{"formula": "HfZrO4", "sg": "Pc", "case": "La–C complex (La_{Hf}–C_{O}), polar orthorhombic phase, Hf and Zr in alternate (001) planes, charge 0, spin 1/2, on the O site with 2 Hf and 2 Zr at a mean 2.19 Å, about C1 symmetry, nucleus: Zr with 6 O at 2.05 to 2.18 Å and 1 C at 2.59 Å, 2.59 Å from the atom with the most spin", "xc": "HSE", "remark": "this charge is never the stable one", "net f spin on the atom (in its PAW sphere) [electrons]": 0.001}
{"formula": "baddeleyite (ZrO2)", "case": "N–N complex (N_{O}–N_{O}), charge +3, spin 1/2, on the O site with 3 Zr at a mean 2.09 Å and the O site with 3 Zr at a mean 2.09 Å, about C1 symmetry, nucleus: Zr with 5 O at 2.01 to 2.13 Å and 2 N at 2.30 to 2.36 Å, 2.3 Å from the atom with the most spin", "xc": "HSE", "net f spin on the atom (in its PAW sphere) [electrons]": 0.002}